Computed values

Within r2SCAN, Ce2SeF4 (R-3m, #166) (remark: the magnetic order is undecided) is found to have a total magnetic moment per atom of 0.0 μB/atom.
Within r2SCAN, YbLu2O4 (Fd-3m) is found to have a total magnetic moment per atom of 0.0 μB/atom.
Within r2SCAN, MgNaF3 (P213, #198) is found to have a total magnetic moment per atom of 0.0 μB/atom.
Mn2Be3O5 (Cmc21, #36) was studied in r2SCAN+U+rVV10, where its total magnetic moment per atom equals 0.0 μB/atom.